DFT results

When Ta2Co3Ni [R-3m] is calculated with DFT-r2SCAN, the theoretical energy band gap is 0.00 eV. We ran r²SCAN+rVV10 on MnCrSe2Br [Pnma] and found that its maximum local magnetic moment is 4.35 μ_B, its saturation magnetization is 0.00 T and its energetic preference for ferromagnetism over the lowest-lying alternative ordering is -2 meV per magnetic atom.